First-principles data

Task: estimate the SevenNet-0+D3(BJ) (machine-learned potential) result for AlAsHgSe [R3m].
Answer: elastic tensor component C44 15.69 GPa, Poisson's ratio (Voigt–Reuss–Hill average) 0.357, longitudinal acoustic velocity (polycrystalline average) 3.634 km/s, polycrystalline shear wave velocity 1.715 km/s and Debye temperature from elastic constants 195.3 K

Task: estimate the DFT-PBEsol result for Al6AsN2P3 [P3m1].
Answer: elastic tensor component C44 38.85 GPa, Poisson's ratio (Voigt–Reuss–Hill average) 0.311, Vickers hardness (empirical model) 6.366 GPa, longitudinal acoustic velocity (polycrystalline average) 7.312 km/s, polycrystalline shear wave velocity 3.828 km/s and Debye temperature from elastic constants 493.8 K

Task: estimate the DFT-PBEsol result for BaIn2 [P63/mmc].
Answer: elastic tensor component C44 36.80 GPa, Poisson's ratio (Voigt–Reuss–Hill average) 0.201, longitudinal acoustic velocity (polycrystalline average) 3.319 km/s, polycrystalline shear wave velocity 2.030 km/s and Debye temperature from elastic constants 211.3 K

Q: What does DFT-PBEsol give for CaScRh2 [P4/mmm]?
A: The elastic tensor component C44 is 42.69 GPa, the direction-averaged Drude plasma frequency is 5.709 eV, the Drude ħω_p (ab-plane component) is 5.863 eV, the Drude ħω_p (c-axis component) is 5.388 eV, the ρ_0λ averaged over transport directions is 12.35 10⁻¹⁶ Ω m² and the ρλ perpendicular to the c-axis is 11.79 10⁻¹⁶ Ω m².

Task: estimate the MACE-MPA-0 (machine-learned potential) result for Cd6STe5 [P-3m1].
Answer: elastic tensor component C44 18.97 GPa, Poisson's ratio (Voigt–Reuss–Hill average) 0.336, longitudinal acoustic velocity (polycrystalline average) 3.160 km/s, polycrystalline shear wave velocity 1.572 km/s and Debye temperature from elastic constants 173.8 K

Q: What does MACE-MPA-0 (machine-learned potential) give for AlNbTi [P63/mmc]?
A: The elastic tensor component C44 is 60.96 GPa, the Poisson's ratio (Voigt–Reuss–Hill average) is 0.304, the longitudinal acoustic velocity (polycrystalline average) is 6.887 km/s, the polycrystalline shear wave velocity is 3.656 km/s and the Debye temperature from elastic constants is 474.9 K.

Q: What does PET-OMat-S (machine-learned potential) give for MgPrZn [P-62m]?
A: The elastic tensor component C44 is 26.60 GPa, the Poisson's ratio (Voigt–Reuss–Hill average) is 0.344, the longitudinal acoustic velocity (polycrystalline average) is 3.615 km/s, the polycrystalline shear wave velocity is 1.762 km/s and the Debye temperature from elastic constants is 202.0 K.

Task: estimate the DFT-PBEsol result for MoTaWZr [F-43m].
Answer: elastic tensor component C44 46.37 GPa, Poisson's ratio (Voigt–Reuss–Hill average) 0.380, longitudinal acoustic velocity (polycrystalline average) 4.609 km/s, polycrystalline shear wave velocity 2.028 km/s and Debye temperature from elastic constants 264.1 K

Q: What does MACE-MPA-0 (machine-learned potential) give for Al2NbRu [P4/mmm]?
A: The elastic tensor component C44 is 94.92 GPa, the Poisson's ratio (Voigt–Reuss–Hill average) is 0.294, the longitudinal acoustic velocity (polycrystalline average) is 6.266 km/s, the polycrystalline shear wave velocity is 3.386 km/s and the Debye temperature from elastic constants is 454.7 K.

Q: What does PET-MAD-S 1.6 (machine-learned potential) give for MoNb7 [I4/mmm]?
A: The elastic tensor component C44 is 13.25 GPa and the Poisson's ratio (Voigt–Reuss–Hill average) is 0.417.

Task: estimate the PET-OMat-S (machine-learned potential) result for PtTi3Zn2 [P-3m1].
Answer: elastic tensor component C44 27.92 GPa, Poisson's ratio (Voigt–Reuss–Hill average) 0.387, longitudinal acoustic velocity (polycrystalline average) 4.478 km/s, polycrystalline shear wave velocity 1.924 km/s and Debye temperature from elastic constants 258.3 K

Q: What does PET-OMAD-S (machine-learned potential) give for Si8TiW3 [P4/mmm]?
A: The elastic tensor component C44 is 163.2 GPa, the Poisson's ratio (Voigt–Reuss–Hill average) is 0.199, the longitudinal acoustic velocity (polycrystalline average) is 6.714 km/s, the polycrystalline shear wave velocity is 4.116 km/s and the Debye temperature from elastic constants is 568.3 K.

Q: What does PET-OMAD-S (machine-learned potential) give for C2CuInTi4 [P-6m2] (remark: doubtful: the cell is unstable against strain in DFT)?
A: The elastic tensor component C44 is 51.26 GPa, the Poisson's ratio (Voigt–Reuss–Hill average) is 0.287, the longitudinal acoustic velocity (polycrystalline average) is 6.113 km/s, the polycrystalline shear wave velocity is 3.342 km/s and the Debye temperature from elastic constants is 464.6 K.

Q: What does GFN1-xTB (tight binding) give for CdPb4Te5 [I4/m]?
A: The elastic tensor component C44 is 12.34 GPa, the Poisson's ratio (Voigt–Reuss–Hill average) is 0.312, the longitudinal acoustic velocity (polycrystalline average) is 3.666 km/s, the polycrystalline shear wave velocity is 1.916 km/s and the Debye temperature from elastic constants is 205.4 K.

Q: What does PET-OMAD-S (machine-learned potential) give for CsIn2RbSe4 [P-6m2]?
A: The elastic tensor component C44 is 18.78 GPa, the Poisson's ratio (Voigt–Reuss–Hill average) is 0.301, the longitudinal acoustic velocity (polycrystalline average) is 3.356 km/s, the polycrystalline shear wave velocity is 1.790 km/s and the Debye temperature from elastic constants is 194.0 K.

Q: What does DFT-PBEsol give for Al2N6Sc3Y [P-3m1]?
A: The elastic tensor component C44 is 137.1 GPa, the Poisson's ratio (Voigt–Reuss–Hill average) is 0.231, the longitudinal acoustic velocity (polycrystalline average) is 9.235 km/s, the polycrystalline shear wave velocity is 5.459 km/s and the Debye temperature from elastic constants is 816.8 K.

Q: What does DFT-PBEsol give for Mg2Mn2S3Se [R3m] (remark: not the ground state)?
A: The elastic tensor component C44 is 12.93 GPa, the maximum spin magnetic moment on a single atom is 4.243 μ_B, the Poisson's ratio (Voigt–Reuss–Hill average) is 0.380, the longitudinal acoustic velocity (polycrystalline average) is 5.116 km/s, the polycrystalline shear wave velocity is 2.248 km/s and the Debye temperature from elastic constants is 267.0 K.

Q: What does SevenNet-0 (machine-learned potential) give for La4P3Se [I4/mmm]?
A: The elastic tensor component C44 is 22.10 GPa, the Poisson's ratio (Voigt–Reuss–Hill average) is 0.306, the longitudinal acoustic velocity (polycrystalline average) is 4.526 km/s, the polycrystalline shear wave velocity is 2.390 km/s and the Debye temperature from elastic constants is 262.4 K.

Q: What does PET-OMAD-S (machine-learned potential) give for Al2As2InN [P3m1]?
A: The elastic tensor component C44 is 28.54 GPa, the Poisson's ratio (Voigt–Reuss–Hill average) is 0.304, the Vickers hardness (empirical model) is 5.401 GPa, the longitudinal acoustic velocity (polycrystalline average) is 5.263 km/s, the polycrystalline shear wave velocity is 2.794 km/s and the Debye temperature from elastic constants is 341.9 K.

Task: estimate the PET-OMat-S (machine-learned potential) result for Nb2W2MoC5 [P3m1].
Answer: elastic tensor component C44 150.4 GPa, Poisson's ratio (Voigt–Reuss–Hill average) 0.261, longitudinal acoustic velocity (polycrystalline average) 7.266 km/s, polycrystalline shear wave velocity 4.135 km/s and Debye temperature from elastic constants 615.6 K

Task: estimate the PET-OMat-S (machine-learned potential) result for Ga3AlP2Sb2 [P3m1].
Answer: elastic tensor component C44 24.62 GPa, Poisson's ratio (Voigt–Reuss–Hill average) 0.271, Vickers hardness (empirical model) 4.540 GPa, longitudinal acoustic velocity (polycrystalline average) 4.654 km/s, polycrystalline shear wave velocity 2.607 km/s and Debye temperature from elastic constants 293.8 K

Task: estimate the PET-OMat-S+D3(BJ) (machine-learned potential) result for H4MgNa2 [I4/mmm].
Answer: elastic tensor component C44 23.53 GPa, Poisson's ratio (Voigt–Reuss–Hill average) 0.208, longitudinal acoustic velocity (polycrystalline average) 6.625 km/s, polycrystalline shear wave velocity 4.024 km/s and Debye temperature from elastic constants 580.8 K

Q: What does DFT (LDA) give for CuMgPd2 [Fm-3m]?
A: The elastic tensor component C44 is 96.21 GPa, the Poisson's ratio (Voigt–Reuss–Hill average) is 0.335, the longitudinal acoustic velocity (polycrystalline average) is 5.062 km/s, the polycrystalline shear wave velocity is 2.522 km/s and the Debye temperature from elastic constants is 353.1 K.

Q: What does PET-OMAD-S (machine-learned potential) give for Hf2LiN3 [P-3m1]?
A: The elastic tensor component C44 is 49.16 GPa, the Poisson's ratio (Voigt–Reuss–Hill average) is 0.242, the longitudinal acoustic velocity (polycrystalline average) is 5.162 km/s, the polycrystalline shear wave velocity is 3.011 km/s and the Debye temperature from elastic constants is 443.6 K.